At the r2SCAN level, Fe2NiInN (P4/mmm) shows a B0 of 166 GPa.